crystal, case, functional, remark, result
non-crystalline In2O3, "O atom (bonded to 4 In; 3.92 Å from the defect) at interstitial H (charge -1; as a hydroxyl; nearest metals In at 2.5 Å, In at 2.6 Å, In at 2.6 Å, In at 2.7 Å and In at 3.0 Å)", r2SCAN, "not checked against measurements; a learned potential made the glass; it may ionize in a larger cell; metals trap two of the electrons, and in HSE06 such forms are almost never as stable as charge +1; includes a lasting rearrangement of the glass; without the cell's charged background, about 0.2 eV higher per unit of positive charge; with the core hole its sign may differ", initial-state ΔBE(O 1s) vs. the O mean in the defect-free film 0.20 eV; initial-state ΔBE(O 1s) vs. the same atom without the defect 0.08 eV
antiparallel MgCl2/SnS2 heterobilayer with AbC BaC stacking (MgCl2 on top), "anion positions in capital letters, lowest plane first, strained to remove the lattice mismatch", optB86b-vdW, not checked against measurements, VBM relative to the vacuum level above -6.762 eV; energy of the conduction band bottom with the top-side vacuum level set to zero -5.276 eV
pre-reaction complex of the gas-phase ligand exchange PtH(CH3)(CO)2 + AlH3 → PtH2(CO)2 + AlH2(CH3), multiplicity = 1, ωB97X-D3(BJ), -, d(Al–C) for the bond formed by the reaction 3.19 angstrom; Mayer bond order of the Al–C bond formed in the reaction 0.07
4H-SiC, "defect pair of substitutional O on the C site and substitutional Ga on the Si site, 4H stacking, q = -1, on lattice sites C (4 × Si, d = 1.89 Å) and Si (4 × C, d = 1.89–1.90 Å)", r2SCAN, such values missed their lab check, "Si 2p ΔBE (initial state, defective minus perfect crystal, 2-atom average at 2.3 Å from the defect center) 0.16 eV; initial-state C 1s BE shift vs. pristine bulk (one atom, 2.3 Å from defect center) -0.68 eV; initial-state Si 2p BE shift vs. pristine bulk (one atom, 2.4 Å from defect center) -1.00 eV; C 1s ΔBE (initial state, defective minus perfect crystal, 2-atom average at 2.7 Å from the defect center) -0.77 eV; initial-state C 1s BE shift vs. pristine bulk (one atom, 3.0 Å from defect center) -0.43 eV; initial-state C 1s BE shift vs. pristine bulk (one atom, 3.1 Å from defect center) -0.46 eV"
HF attack on a GeH2(SiH3)-SiH3 cluster representing SiGe with Ge–Si bond rupture in aqueous medium, "2 more waters included explicitly, 1 mol dm⁻³ etchant, proceeds directly with no adduct", ωB97M-V/SMD//B3LYP-D4, this method missed its lab check; ωB97M-V's barriers for Ge and SiGe are far above those from measured etch rates, "free energy of activation ΔG_act (25 °C, max. rise from reactants or any prior minimum) 190.6 kJ mol⁻¹; log10 of the reaction rate per bond in 1/s from the Eyring equation at 25 °C with 1 M etchant -20.6; log10 k_Eyring (second order, per bond, k in L mol⁻¹ s⁻¹, dilute limit, 25 °C) -20.6"
a bilayer of BiTeCl (Te-Bi-Cl from the bottom) in AbC BaC stacking, "sites lettered from the bottom, anions in capitals", LDA, not checked against measurements, total energy relative to the AbC AcB stacking -13.59 meV per unit cell; interlayer distance between facing atomic planes 2.778 angstrom; change in electrostatic potential from the bottom vacuum to the top vacuum -1641.5 mV; rigid-layer shear mode frequency 16.2 cm⁻¹; rigid-layer LBM frequency 25.0 cm⁻¹
"Y/Cl co-substituted polar orthorhombic ZrO2, Y at 3.12% of the cation sublattice and Cl at 1.56% of the anion sublattice", "σ = 0, one Zr31YO63Cl SQS supercell, coherent polarization reversal with polar/spacer layer exchange", r2SCAN+rVV10, the band's highest image may be no saddle; another path to the same state is lower, volume per cation at the transition state 37.25 Å3; calculated bandgap energy (at the transition state) 4.7 eV
homogeneous gas reaction CoH(PF3)4 + H → Co(PF3)4 + H2 (abstraction by H), -, ωB97M-V//ωB97X-D3(BJ), this method missed its lab check on transition metals' reaction enthalpies, ΔH_r(T = 298 K) -150.4 kJ mol⁻¹; reaction free energy ΔG at 100 °C and 1 bar -164.5 kJ mol⁻¹; reaction free energy ΔG at 200 °C and 1 bar -168.1 kJ mol⁻¹; reaction free energy ΔG at 300 °C and 1 bar -171.5 kJ mol⁻¹; reaction free energy ΔG at 400 °C and 1 bar -174.9 kJ mol⁻¹